Calculated properties

Compound & System & Functional & Remark & Layer-resolved out-of-plane cation–anion polar shift (cation layer 1) [Å] & Layer-resolved out-of-plane cation–anion polar shift (cation layer 2) [Å] & Layer-resolved out-of-plane cation–anion polar shift (cation layer 3) [Å] & Layer-resolved out-of-plane cation–anion polar shift (cation layer 4) [Å] & Layer-resolved out-of-plane cation–anion polar shift (cation layer 5) [Å] & Layer-resolved out-of-plane cation–anion polar shift (cation layer 6) [Å] \\
\hline
shorted capacitor of (0001)-oriented wurtzite-type GaN with (001)-oriented, SrO-terminated SrVO$_{3}$ electrodes & 8 cation planes thick, cubic perovskite SrVO3 strained to fit the film, abrupt single-domain model, planes counted from the interface that the polarization points away from & r²SCAN+rVV10 & not checked against measurements; an electrode reconstructed & 0.64 & 0.59 & 0.59 & 0.59 & 0.59 & 0.59 \\
Pca2_1 Hf$_{0.5}$Zr$_{0.5}$O$_{2}$(111) ferroelectric capacitor with Rh(111) electrodes under short-circuit boundary conditions & 6 cation planes thick, ordered alloy, fcc Rh strained to fit the film, abrupt single-domain model, polarization counted from cubic fluorite, with 1/2 H added for each outermost cation at its top interface, polarized away from the top interface, planes counted from the interface that the polarization points away from & r²SCAN+rVV10 & not checked against measurements & 0.14 & 0.17 & 0.17 & 0.17 & 0.17 & 0.22 \\
Pca2_1 Hf$_{0.5}$Zr$_{0.5}$O$_{2}$(111) ferroelectric capacitor with Ir(111) electrodes under short-circuit boundary conditions & 6 cation planes thick, ordered alloy, fcc Ir strained to fit the film, abrupt single-domain model, polarization counted from cubic fluorite, polarized from bottom to top, with one O vacancy just under cation plane 3 from the bottom (by its place in the cubic fluorite), on a site that is threefold in the bulk, one per 45 Å², neutral cell, planes counted from the interface that the polarization points away from & r²SCAN+rVV10 & not checked against measurements & -0.08 & -0.05 & 0.21 & 0.23 & 0.23 & 0.31 \\
shorted capacitor of tetragonal (P4mm) BaTiO$_{3}$ (001) on SrO-ended SrRuO$_{3}$(001) and under Au(001) & 17 cation planes thick, ending in TiO2, cubic perovskite SrRuO3 and fcc Au strained to fit the film, abrupt single-domain model, polarized away from the top interface, planes counted from the interface that the polarization points away from & r²SCAN+rVV10 & not checked against measurements & 0.13 & 0.08 & 0.15 & 0.12 & 0.14 & 0.12 \\
Pca2_1 Hf$_{0.5}$Zr$_{0.5}$O$_{2}$(111) ferroelectric capacitor with Pt(111) electrodes under short-circuit boundary conditions & 6 cation planes thick, ordered alloy, fcc Pt strained to fit the film, abrupt single-domain model, polarization counted from cubic fluorite, with Ta in place of all the outermost cations and 1/2 O added for each outermost cation at its top interface, polarized away from the top interface, planes counted from the interface that the polarization points away from & r²SCAN+rVV10 & not checked against measurements; an electrode reconstructed & -0.04 & 0.19 & 0.18 & 0.18 & 0.18 & 0.25 \\
wurtzite-type Al$_{0.86}$B$_{0.14}$N(0001) capacitor with N-terminated VN(111) electrodes at zero bias & 8 cation planes thick, ordered alloy with zigzag chains of the rarer cation, rock-salt VN strained to fit the film, single domain, planes counted from the interface that the polarization points away from & r²SCAN+rVV10 & not checked against measurements; an electrode reconstructed; an interface reacted & 0.54 & 0.55 & 0.55 & 0.55 & 0.55 & 0.55 \\
wurtzite-type Al$_{0.67}$Sc$_{0.33}$N(0001) capacitor with Ti-terminated TiN(111) electrodes at zero bias & 8 cation planes thick, ordered alloy with zigzag chains of the rarer cation, rock-salt TiN strained to fit the film, abrupt single-domain model, polarized from bottom to top, with one N vacancy in the layer of cation plane 5 from the bottom, one per 55 Å², neutral cell, planes counted from the interface that the polarization points away from & r²SCAN+rVV10 & not checked against measurements; the electrode is strained by up to 5.6% & 0.59 & 0.47 & 0.47 & 0.48 & 0.54 & 0.58 \\
wurtzite-type Zn$_{0.67}$Mg$_{0.33}$O(0001) capacitor with Ir-terminated IrAl(001) electrodes at zero bias & 8 cation planes thick, ordered alloy with zigzag chains of the rarer cation, CsCl-type IrAl strained to fit the film, abrupt single-domain model, planes counted from the interface that the polarization points away from & r²SCAN+rVV10 & not checked against measurements; the electrode is strained by up to 6.2% & 0.55 & 0.62 & 0.62 & 0.62 & 0.62 & 0.62 \\